| compound | symmetry | method | remark | formation energy [eV/atom] |
|---|---|---|---|---|
| TaIr2RuSi2 | I4mm | MACE-MPA-0 (machine-learned potential) | - | -0.61 |
| Sc4C2F | R-3m | DFT-HSE06 | doubtful: it includes the strain energy of another functional's geometry | -1.26 |
| Sr2Pt2InSn3 | Cm | PET-MAD-S 1.6 (machine-learned potential) | - | -0.80 |
| Au2HgSiSSe3 | Cm | DFT-r2SCAN | - | -0.22 |
| YZrB4 | P6/mmm | DFT-PBEsol | - | -0.87 |
| CsICl6 | R-3m | DFT-HSE06 | - | -0.65 |
| CaCoNi2Ga4 | R-3m | MACE-MPA-0 (machine-learned potential) | - | -0.39 |
| Rb4CdZnSn2 | C2/m | DFT-PBEsol | - | -0.17 |
| TiCu3Ni2 | R3m | DFT-PBEsol | - | -0.10 |
| Hf2TaAu | P4/mmm | WC | doubtful: it includes the strain energy of another functional's geometry | -0.27 |
| Mn3SiGe | R-3m | DFT (LDA) | doubtful: it includes the strain energy of another functional's geometry | -0.02 |
| La2Cu8AlIn | Immm | DFT-PBEsol | - | -0.23 |
| GaAl4P2As3 | I-4m2 | DFT (LDA) | doubtful: it includes the strain energy of another functional's geometry | -0.47 |
| BaPt2CuGa4 | R-3m | r2SCAN+SOC | doubtful: it includes the strain energy of another functional's geometry | -0.55 |
| Mg4ZnS3Se2 | Cm | DFT-r2SCAN | - | -1.44 |
| Ta3C2 | R-3c | PET-OMat-S (machine-learned potential) | - | -0.61 |